crystal & symmetry & functional & DOS near E$_F$ (about ±0.2 eV) [states/eV per atom] & spin polarisation of the electronic states near the Fermi level [%] \\
\hline
barium copper oxide BaCu$_3$O$_4$ & #65 & PBEsol & 0.338 & 1.69 \\